Relaxed structures from a DFT study of the aqueous cleavage of the Ge-O bond of Ge(GeH3)2(OH)-OGeH3 (a cluster model of germanium's native oxide) by F⁻; 3 further explicit waters

They can include metastable forms and fragments. Learned potentials proposed many of the starting structures.

The reactants' complex (1 F, 4 Ge, 16 H and 5 O atoms, charge -1, singlet), relaxed in B3LYP-D4 in a continuum of water:
26
pbc="F F F"
O -0.832 1.373 -0.974
Ge -0.047 1.061 0.619
Ge 2.283 1.822 0.623
Ge -1.605 1.878 2.316
O 0.007 -0.777 0.692
Ge 0.35 -1.78 2.175
F 0.541 0.475 -2.982
O 1.79 -1.286 -1.458
O -1.866 -2.072 -0.931
O -1.286 -1.244 -3.554
H -0.273 1.062 -1.744
H 3.168 0.762 1.307
H 2.402 3.148 1.4
H 2.773 2.043 -0.82
H -1.704 3.412 2.236
H -2.998 1.259 2.089
H -1.09 1.477 3.711
H 0.992 -3.066 1.635
H -0.999 -2.043 2.865
H 1.303 -0.976 3.074
H 1.218 -1.227 -0.665
H 1.38 -0.626 -2.074
H -1.213 -1.591 -0.376
H -1.676 -1.779 -1.85
H -2.034 -0.759 -3.934
H -0.583 -0.549 -3.383

The products' complex (1 F, 4 Ge, 16 H and 5 O atoms, charge -1, singlet), relaxed in B3LYP-D4 in a continuum of water:
26
pbc="F F F"
O -0.503 1.188 0.303
Ge -1.466 -0.276 0.283
Ge -1.131 -1.703 2.256
Ge -1.535 -1.298 -1.947
O 2.093 0.754 0.021
Ge 2.573 -0.916 0.543
F -3.191 0.332 0.502
O -0.096 2.132 2.745
O -0.679 2.391 -2.042
O 1.842 1.314 -2.684
H 1.105 0.909 0.155
H -0.429 -0.918 3.383
H -2.494 -2.208 2.772
H -0.263 -2.919 1.882
H -2.351 -2.607 -1.924
H -0.104 -1.611 -2.423
H -2.19 -0.32 -2.945
H 4.051 -1.031 0.142
H 1.692 -1.937 -0.199
H 2.38 -1.029 2.066
H -0.012 1.335 3.29
H -0.262 1.776 1.819
H -0.641 1.952 -1.133
H -1.38 1.915 -2.511
H 2.046 1.059 -1.754
H 0.948 1.716 -2.599

An intermediate (1 F, 4 Ge, 16 H and 5 O atoms, charge -1, singlet), relaxed in B3LYP-D4 in a continuum of water:
26
pbc="F F F"
O -0.045 -0.21 1.47
Ge 0.726 -0.231 -0.214
Ge -0.757 -0.838 -2.055
Ge 3.134 -0.625 -0.226
O 0.6 1.647 -0.381
Ge 1.303 2.822 0.796
F 0.699 -2.411 0.241
O -1.694 -3.359 0.638
O -2.724 0.245 1.246
O -2.074 2.272 -0.639
H 0.02 -1.119 1.804
H -2.17 -1.164 -1.528
H -0.874 0.309 -3.082
H -0.213 -2.084 -2.783
H 3.929 0.643 -0.608
H 3.608 -1.099 1.164
H 3.466 -1.728 -1.252
H 2.466 2.138 1.539
H 1.794 4.024 -0.032
H 0.196 3.247 1.78
H -0.778 -3.003 0.475
H -1.102 2.095 -0.614
H -3.052 -0.507 0.729
H -1.757 0.059 1.361
H -2.274 -2.736 0.176
H -2.428 1.612 -0.006
